Ag$_{2}$HfGeO$_{5}$ (P2$_{1}$/c, no. 14) by PET-MAD, harmonic, on a structure that the potential relaxed and DFT didn't → lowest zone-center optical phonon frequency (MLIP, imaginary shown as negative) 39 cm-1, highest Γ-point phonon frequency without LO-TO splitting (machine-learning potential) 860 cm-1, lowest phonon frequency at cell-doubling wavevectors from a machine-learning potential (negative if imaginary) 26 cm-1, wavenumber of the largest imaginary mode from a machine-learned force field (written as negative, 0 if absent) 0 cm-1, phonon ω$_{max}$ (MLIP) 869 cm-1, average phonon frequency from a machine-learning interatomic potential 298 cm-1
Y2HfSi (Pbcm) by PET-OMat, harmonic, on a structure that the potential relaxed and DFT didn't → lowest zone-center optical phonon frequency (MLIP, imaginary shown as negative) 13 cm-1, highest Γ-point phonon frequency without LO-TO splitting (machine-learning potential) 268 cm-1, lowest phonon frequency at cell-doubling wavevectors from a machine-learning potential (negative if imaginary) 6 cm-1, wavenumber of the largest imaginary mode from a machine-learned force field (written as negative, 0 if absent) 0 cm-1, phonon ω$_{max}$ (MLIP) 269 cm-1, average phonon frequency from a machine-learning interatomic potential 142 cm-1
BaLaMnF7 (P21/c) by PET-OMat, harmonic, on a structure that the potential relaxed and DFT didn't → lowest zone-center optical phonon frequency (MLIP, imaginary shown as negative) 26 cm-1, highest Γ-point phonon frequency without LO-TO splitting (machine-learning potential) 422 cm-1, lowest phonon frequency at cell-doubling wavevectors from a machine-learning potential (negative if imaginary) 25 cm-1, wavenumber of the largest imaginary mode from a machine-learned force field (written as negative, 0 if absent) 0 cm-1, phonon ω$_{max}$ (MLIP) 440 cm-1, average phonon frequency from a machine-learning interatomic potential 207 cm-1
AuAl$_{5}$Si$_{4}$ (Pmm2, no. 25) by PET-MAD, harmonic, on a structure that the potential relaxed and DFT didn't → lowest zone-center optical phonon frequency (MLIP, imaginary shown as negative) 13 cm-1, highest Γ-point phonon frequency without LO-TO splitting (machine-learning potential) 491 cm-1, lowest phonon frequency at cell-doubling wavevectors from a machine-learning potential (negative if imaginary) 5 cm-1, wavenumber of the largest imaginary mode from a machine-learned force field (written as negative, 0 if absent) 0 cm-1, phonon ω$_{max}$ (MLIP) 491 cm-1, average phonon frequency from a machine-learning interatomic potential 255 cm-1
BeAl2Sn2N4 (Pmn21) by PET-MAD, harmonic, on a structure that the potential relaxed and DFT didn't → lowest zone-center optical phonon frequency (MLIP, imaginary shown as negative) 25 cm-1, highest Γ-point phonon frequency without LO-TO splitting (machine-learning potential) 850 cm-1, lowest phonon frequency at cell-doubling wavevectors from a machine-learning potential (negative if imaginary) -6 cm-1, phonon ω$_{max}$ (MLIP) 882 cm-1
Ge$_{2}$WO$_{5}$ (Cc, no. 9) by PET-MAD, harmonic, on a structure that the potential relaxed and DFT didn't → lowest zone-center optical phonon frequency (MLIP, imaginary shown as negative) 69 cm-1, highest Γ-point phonon frequency without LO-TO splitting (machine-learning potential) 967 cm-1, lowest phonon frequency at cell-doubling wavevectors from a machine-learning potential (negative if imaginary) 31 cm-1, wavenumber of the largest imaginary mode from a machine-learned force field (written as negative, 0 if absent) 0 cm-1, phonon ω$_{max}$ (MLIP) 971 cm-1, average phonon frequency from a machine-learning interatomic potential 338 cm-1
BaV3NS4 (Pmmn) by PET-OMat, harmonic, on a structure that the potential relaxed and DFT didn't → lowest zone-center optical phonon frequency (MLIP, imaginary shown as negative) 45 cm-1, highest Γ-point phonon frequency without LO-TO splitting (machine-learning potential) 725 cm-1, lowest phonon frequency at cell-doubling wavevectors from a machine-learning potential (negative if imaginary) 30 cm-1, wavenumber of the largest imaginary mode from a machine-learned force field (written as negative, 0 if absent) 0 cm-1, phonon ω$_{max}$ (MLIP) 742 cm-1, average phonon frequency from a machine-learning interatomic potential 239 cm-1
Zn$_{2}$GeO$_{3}$ (P2$_{1}$2$_{1}$2$_{1}$, no. 19) by PET-MAD, harmonic, on a structure that the potential relaxed and DFT didn't → lowest zone-center optical phonon frequency (MLIP, imaginary shown as negative) 56 cm-1, highest Γ-point phonon frequency without LO-TO splitting (machine-learning potential) 707 cm-1, lowest phonon frequency at cell-doubling wavevectors from a machine-learning potential (negative if imaginary) 34 cm-1, wavenumber of the largest imaginary mode from a machine-learned force field (written as negative, 0 if absent) 0 cm-1, phonon ω$_{max}$ (MLIP) 720 cm-1, average phonon frequency from a machine-learning interatomic potential 317 cm-1
RuNbO$_{5}$ (P2$_{1}$/c, no. 14) by PET-OMat, harmonic, on a structure that the potential relaxed and DFT didn't → lowest zone-center optical phonon frequency (MLIP, imaginary shown as negative) 36 cm-1, highest Γ-point phonon frequency without LO-TO splitting (machine-learning potential) 912 cm-1, lowest phonon frequency at cell-doubling wavevectors from a machine-learning potential (negative if imaginary) 18 cm-1, wavenumber of the largest imaginary mode from a machine-learned force field (written as negative, 0 if absent) 0 cm-1, phonon ω$_{max}$ (MLIP) 942 cm-1, average phonon frequency from a machine-learning interatomic potential 366 cm-1
Nb7Ge (F4132) by PET-MAD, harmonic, on a structure that the potential relaxed and DFT didn't → lowest zone-center optical phonon frequency (MLIP, imaginary shown as negative) 107 cm-1, highest Γ-point phonon frequency without LO-TO splitting (machine-learning potential) 227 cm-1, lowest phonon frequency at cell-doubling wavevectors from a machine-learning potential (negative if imaginary) 60 cm-1, wavenumber of the largest imaginary mode from a machine-learned force field (written as negative, 0 if absent) 0 cm-1, phonon ω$_{max}$ (MLIP) 227 cm-1, average phonon frequency from a machine-learning interatomic potential 142 cm-1
Zr2SiN4 (P63/mmc) by PET-MAD, harmonic, on a structure that the potential relaxed and DFT didn't → lowest zone-center optical phonon frequency (MLIP, imaginary shown as negative) 79 cm-1, highest Γ-point phonon frequency without LO-TO splitting (machine-learning potential) 871 cm-1, lowest phonon frequency at cell-doubling wavevectors from a machine-learning potential (negative if imaginary) 50 cm-1, phonon ω$_{max}$ (MLIP) 871 cm-1
Ba2NiAlN3 (P21/c) by PET-OMat, harmonic, on a structure that the potential relaxed and DFT didn't → lowest zone-center optical phonon frequency (MLIP, imaginary shown as negative) 32 cm-1, highest Γ-point phonon frequency without LO-TO splitting (machine-learning potential) 850 cm-1, lowest phonon frequency at cell-doubling wavevectors from a machine-learning potential (negative if imaginary) 18 cm-1, wavenumber of the largest imaginary mode from a machine-learned force field (written as negative, 0 if absent) 0 cm-1, phonon ω$_{max}$ (MLIP) 860 cm-1, average phonon frequency from a machine-learning interatomic potential 297 cm-1